Calculated properties

At the r²SCAN+rVV10 level, a Cl atom (in AlCl; bonded to Al) of reacted AlCl3 (split into AlCl (on Co) and 2 × Cl (on Co)) on bare Co(0001) (coverage 1.19 per nm²) (remark: other products may be lower) shows a bond length Cl-Al of 2.08 Å and a height above the adsorbate-free surface's top heavy atom of 4.0 Å. At the HSE level, P_Y in YAG (yttrium aluminium garnet) (remark: the host's gap may be too narrow) shows a transition level above valence band (+2/0) of 2.86 eV and a transition level below conduction band (+2/0) of 3.44 eV. At the LAK on r²SCAN geometries level, an O atom (bonded to 4 In at 2.13 to 2.35 Å) in amorphous In-Ga-Zn oxide (In:Ga:Zn = 5:1:6) (defect-free, quenched sample 2) (remark: such values missed their lab check; a learned potential made the glass) shows a quadrupole coupling C_Q of ¹⁷O of -0.91 MHz. At the r²SCAN+rVV10 level, a loss peak (mostly the O-H stretch of OH bonded to Hf; the lower in wavenumber of 2 such) in the infrared difference spectrum (after less before, reacting groups only, field normal to the surface, 20 cm-1 line width) of the step Hf-O-H* + SiH3(NiPr2) → Hf-O-SiH3* + HNiPr2 (earlier: HfCl4 binds at O-H and loses Cl as HCl, then H2O replaces the grafted group's Cl with OH, releasing HCl (three times)) on α-cristobalite SiO2(101) surface with 4.9 single silanol groups per nm² (A_cell = 1.6 nm²) (remark: such values missed their lab check in r2SCAN+rVV10; the product may have lower forms) shows a harmonic wavenumber of 3802 cm-1. At the HISS level, an O vacancy near the interface of amorphous Al2O3 on amorphous SiO2 (2.6 Å into the amorphous Al2O3 from interface 1, at a site bonded to 3 Al) (remark: one site in one model; one charge is only metastable; the glass itself may hold the carrier; the same calculation in HSE06 missed its lab check) shows a transition level above valence band of amorphous Al2O3 (0/-1) of 6.83 eV. At the RPBE on r²SCAN geometries level, an extra P atom in amorphous Ta4N5 (relaxed from the largest voids, mean over sites) (remark: the same calculation in r2SCAN missed its lab check; a learned potential made the glass; some hops don't start from their lowest state; some hops end in hardly any well; single hops understate the barrier to diffusion) shows a barrier of the easiest single hop of 1.91 eV and a solution energy at the easiest hop's saddle (against bulk P) of 1.81 eV. At the r²SCAN level, W on Ti's site in Ti3SiC2 [P63/mmc] (the lowest of the inequivalent sites) (remark: not checked against measurements) shows a solution energy (against bulk W and bulk Ti) of 1.27 eV. At the PBEsol on r²SCAN+rVV10 geometries level, a shorted parallel-plate capacitor made of (0001)-oriented WZ ZnO and (111)-oriented, nitrogen-terminated TaN electrodes (8 cation layers thick, rock-salt TaN strained to match the film, abrupt interfaces, single domain) (remark: not checked against measurements; an electrode reconstructed; sensitive to the k-mesh; carriers spilled into the film in r2SCAN+rVV10, so barriers and fields reflect a pinned band edge, not the interface) shows an out-of-plane electric field in the film (negative if it opposes the polarization) of 3.2 MV/cm. According to r²SCAN-D4//PBE0-D3(BJ), the gas-phase reaction In(NEt2) → InH + EtN=CHMe (remark: not checked against measurements; the saddle lies below the separated products) has an activation enthalpy at 298 K (one step) of 107.8 kJ/mol. At the LC-ωPBE-D3(BJ)/SMD//B3LYP-D4 level, the aqueous cleavage of the Si-Si bond of Si(AsH2)(SiH3)(OH)-SiH3 (a cluster model of silicon with arsenic) by F⁻ (3 added explicit waters, c(etchant) = 1 mol/L, along the associative path) (remark: this method missed its lab check) shows a Gibbs energy of the reactant complex relative to the separated reactants (25 °C) of 24.5 kJ/mol, a Gibbs energy of the first transition state relative to the separated reactants (Si-F forms, 25 °C) of 48.8 kJ/mol, a Gibbs energy of the intermediate relative to the separated reactants (adduct, 25 °C) of 37.3 kJ/mol, a Gibbs energy of the second transition state relative to the separated reactants (Si-Si breaks and H transfer, 25 °C) of 91.6 kJ/mol and a Gibbs energy of the product complex relative to the separated reactants (25 °C) of -41.8 kJ/mol. According to HSE06 + Boltzmann transport with a constant relaxation time, Hf3Si2 [#127] (r2SCAN-relaxed structure) (remark: the same calculation in r2SCAN missed its lab check on Hall coefficients for a constant mean free path; a component's sign depends on the scattering that is assumed) has an ordinary weak-field Hall coefficient at 295 K (negative if electron-like) (field along a) of -1.16 ×10⁻¹⁰ m³/C, an ordinary weak-field Hall coefficient at 295 K (negative if electron-like) (field along c) of 3.35 ×10⁻¹⁰ m³/C and an ordinary weak-field Hall coefficient at 295 K (negative if electron-like) (averaged over directions) of 0.346 ×10⁻¹⁰ m³/C. According to ωB97M-V/C-PCM//B3LYP-D4, HF-induced splitting of GeH(SiH3)F-SiH3 (SiGe model cluster) at its Ge–Si bond under aqueous conditions (3 added explicit waters, c(etchant) = 1 mol/L, along the associative path) (remark: this method missed its lab check; the change with temperature is unreliable; ωB97M-V's barriers for Ge and SiGe are far above those from measured etch rates) has a log10 of the Eyring rate per bond in s⁻¹ (80 °C, 1 mol/L of etchant) of -12.9.